PET-OMat-S (machine-learned potential) predicts that Co1 Cu1 (C2/m) has a VRH shear modulus G of 65.56 GPa, a modulus of elasticity (Hill average) of 174.1 GPa, a Poisson's ratio (Hill) of 0.328, a polycrystalline longitudinal elastic wave velocity vl of 5.338 km s⁻¹, a polycrystalline transverse sound velocity of 2.703 km s⁻¹ and a Debye temperature ΘD from the average sound velocity of 401.6 K.

PET-OMat-S (machine-learned potential) predicts that Al6 As5 P1 (P31m) has a VRH shear modulus G of 41.25 GPa, a modulus of elasticity (Hill average) of 102.8 GPa, a highest Γ-point phonon frequency of the simulation cell of 400.1 cm-1 and a ΔH_mix relative to AlP (P63mc) and AlAs (P63mc) of 1.609 meV atom⁻¹.